Calculated properties

Task: estimate the rev-vdW-DF2//r2SCAN+rVV10 result for the reaction AlHMe2 → AlHMe* + Me* (AlHMe2 = hydridodimethylaluminium) at a full inhibitor layer of aniline (bound by aniline → C6H6N* + ½ H2; 5.4 per nm²) on pristine Cu(111) (A = 1.48 nm² per cell) (remark: not checked against measurements; includes a rearrangement of the surface; other bonds change too; the inhibitors move aside, over an unknown barrier).
Answer: reaction energy (from the separated reactants to the adsorbed products) -0.49 eV

Task: estimate the r2SCAN+rVV10 result for the reaction [C4H7O]* + Hf(NMe2)4 → NMe2* + [C4H7O]Hf(NMe2)3* (Hf(NMe2)4 = tetrakis(dimethylamido)hafnium) at a full inhibitor layer of butanal (bound by butanal → C4H7O* + ½ H2; 5.4 per nm²), less one molecule per cell, on pristine Pt(111) (A = 1.67 nm² per cell) (remark: not checked against measurements; the reference layer relaxed to a lower form).
Answer: reaction energy (from the separated reactants to the adsorbed products) -0.03 eV

Task: estimate the optB88-vdW//r2SCAN+rVV10 result for the reaction O-[C2H6ClSi]* + Hf(NMe2)4 → O-Hf(NMe2)3* + [C2H6ClSi]NMe2 (Hf(NMe2)4 = tetrakis(dimethylamido)hafnium) at a full inhibitor layer of dichlorodimethylsilane (bound by SiMe2Cl2 + H* → SiC2H6Cl* + HCl; 3.3 per nm²), less one molecule per cell, on amorphous HfO2 with 6.7 OH per 100 Å² of surface (A = 1.19 nm² per cell) (remark: not checked against measurements; one patch of a glass that a learned potential made).
Answer: reaction energy (from the separated reactants to the adsorbed products) -0.08 eV and reaction energy (from the separated reactants to the separated products) -0.60 eV

Task: estimate the ωB97M-V//r2SCAN+rVV10 result for the reaction [C6H5O]* + Hf(NMe2)4 → NMe2* + [C6H5O]Hf(NMe2)3 (Hf(NMe2)4 = tetrakis(dimethylamido)hafnium) at a full inhibitor layer of phenol (bound by phenol → C6H5O* + H*; 1.7 per nm²), less one molecule per cell, on amorphous Si3N4 with 4.3×10¹⁴ cm⁻² NH2 and 4.3×10¹⁴ cm⁻² NH (A = 1.16 nm² per cell) (remark: not checked against measurements; its edge-sharing tetrahedra may be unusually reactive; one patch of a glass that a learned potential made; the slab has a lower form).
Answer: reaction energy (from the separated reactants to the adsorbed products) -1.54 eV and reaction energy (from the separated reactants to the separated products) -0.12 eV

Q: What does r2SCAN+rVV10 give for the reaction Si-H* + Hf(NEtMe)4 → Si-Hf(NEtMe)3* + HNEtMe (Hf(NEtMe)4 = tetrakis(ethylmethylamido)hafnium) on (101) surface of α-cristobalite SiO2 with 4.9 Si–H bonds per nm² (A = 1.63 nm² per cell) (remark: not checked against measurements)?
A: The reaction energy (from the separated reactants to the adsorbed products) is 0.17 eV, the reaction energy (from the separated reactants to the separated products) is 0.52 eV and the desorption energy of the gaseous product is 0.34 eV.

Q: What does r2SCAN+rVV10 give for the reaction Ru(tmm)(CO)3 → Ru(tmm)(CO)2* + CO* (Ru(tmm)(CO)3 = tricarbonyl(trimethylenemethane)ruthenium) at a full inhibitor layer of p-toluidine (bound by toluidine → C7H8N* + ½ H2; 1.9 per nm²) on pristine Ru(0001) (A = 1.57 nm² per cell) (remark: not checked against measurements; the inhibitors move aside, over an unknown barrier)?
A: The reaction energy (from the separated reactants to the adsorbed products) is -1.52 eV.

Q: What does optB88-vdW//r2SCAN+rVV10 give for the reaction O-H* + Hf(OtBu)4 → O-Hf(OtBu)3* + tBuOH (Hf(OtBu)4 = tetrakis(tert-butoxo)hafnium) on TiN(111) terminated by a full O overlayer where the next N plane would sit, with one H per three O (A = 1.62 nm² per cell) (remark: not checked against measurements)?
A: The reaction energy (from the separated reactants to the separated products) is -1.71 eV.

Task: estimate the rev-vdW-DF2//r2SCAN+rVV10 result for the reaction SiMe2(NMe2)2 → SiMe2(NMe2)* + NMe2* (SiMe2(NMe2)2 = bis(dimethylamino)dimethylsilane) on (0001) surface of wurtzite CoO bearing 5.7 bridging OH groups per square nanometre, representing cobalt native oxide (A = 1.40 nm² per cell) (remark: not checked against measurements; this method nearly closes the oxide's gap).
Answer: reaction energy (from the separated reactants to the adsorbed products) -1.21 eV

Q: What does r2SCAN+rVV10 give for the reaction RuH(dmpd)* + H2 → RuH2* + Hdmpd on Si(100)-(2×1), with one H on each dimer atom, carrying the product of Si-H* + Ru(dmpd)2 → Si-Ru(dmpd)* + Hdmpd (with further changes of bonds) (1.18 nm² cell) (remark: not checked against measurements; other bonds change too; the precursor's own reaction is doubtful)?
A: The reaction energy (from the separated reactants to the adsorbed products) is -0.03 eV, the reaction energy (from the separated reactants to the separated products) is 1.72 eV and the desorption energy of the gaseous product is 1.75 eV.

Q: What does r2SCAN+rVV10 give for the reaction HfCl4 → HfCl3* + Cl* at a full inhibitor layer of butanethiol (bound by BuSH + OH* → C4H9S* + H2O; 5.5 per nm²) on hydroxylated wurtzite ZnO(0001), with 5.6 bridging OH per nm² (1.44 nm² cell) (remark: not checked against measurements; in the adsorbed product the ligand only bridges to the surface; other bonds change too; the polar slab has an unscreened field)?
A: The reaction energy (from the separated reactants to the adsorbed products) is 1.60 eV.

Q: What does optB88-vdW//r2SCAN+rVV10 give for the reaction Ru(chd)(C6H5)* + H2 → Ru(C6H5)(H2)* + chd (with the co-reactant's H-H bond parted) on Cu2O(100) with 5.6 bridging OH per nm² (a model of copper's native oxide), carrying the product of Ru(C6H6)(chd) → C12H13Ru* + H* (by C-H scission, and then H2O leaves to the gas, taking the surface's OH with it) (A = 1.43 nm² per cell) (remark: not checked against measurements; the precursor's own reaction is doubtful)?
A: The reaction energy (from the separated reactants to the adsorbed products) is 0.44 eV, the reaction energy (from the separated reactants to the separated products) is 1.25 eV and the desorption energy of the gaseous product is 0.82 eV.

Q: What does rev-vdW-DF2//r2SCAN+rVV10 give for the reaction C4H9S* + H2 → BuSH + H* at a full inhibitor layer of butanethiol (bound by BuSH → C4H9S* + ½ H2; 6.1 per nm²) on pristine W(110) (A = 1.48 nm² per cell) (remark: r2SCAN+rVV10 missed its lab check on layers' densities and losses)?
A: The reaction energy (from the separated reactants to the adsorbed products) is 0.71 eV, the reaction energy (from the separated reactants to the separated products) is 2.11 eV and the desorption energy of the gaseous product is 1.40 eV.

Task: estimate the rev-vdW-DF2//r2SCAN+rVV10 result for the reaction Hf(NMe2)4 → Hf(NMe2)3* + NMe2* (Hf(NMe2)4 = tetrakis(dimethylamido)hafnium) at a full inhibitor layer of pyridine (bound by pyridine → C5H4N* + H*; 2.0 per nm²) on amorphous MoO3 with 4.1 × 10¹⁴ OH/cm² (model of Mo native oxide) (A = 1.46 nm² per cell) (remark: not checked against measurements; a structure isn't fully relaxed; a surface atom is drawn up, over an unknown barrier; one patch of a glass that a learned potential made).
Answer: reaction energy (from the separated reactants to the adsorbed products) -1.53 eV

Q: What does r2SCAN+rVV10 give for the reaction Hf(MeCp)2Me2 → Hf(MeCp)2Me* + Me* (Hf(MeCp)2Me2 = dimethylbis(methylcyclopentadienyl)hafnium) on bare Co(0001) (1.47 nm² cell) (remark: not checked against measurements)?
A: The reaction energy (from the separated reactants to the adsorbed products, with the surface annealed) is -2.22 eV.

Task: estimate the optB88-vdW//r2SCAN+rVV10 result for the reaction RuO4 → RuO3* + O* (with further changes of bonds) on unpassivated (111)-oriented CoSi2 with a terminal Si-Co-Si trilayer (A = 1.10 nm² per cell) (remark: not checked against measurements; other bonds change too).
Answer: reaction energy (from the separated reactants to the adsorbed products) -6.98 eV

Task: estimate the optB88-vdW//r2SCAN+rVV10 result for the reaction Ge-H* + MoCl5 → Ge-Cl* + MoHCl4 on Si0.5Ge0.5(100)-(2×1) slab with one H adsorbed on each atom of the surface dimers (A = 1.22 nm² per cell) (remark: not checked against measurements; one random arrangement of the alloy).
Answer: reaction energy (from the separated reactants to the adsorbed products) -0.73 eV, reaction energy (from the separated reactants to the separated products) -0.04 eV and desorption energy of the gaseous product 0.69 eV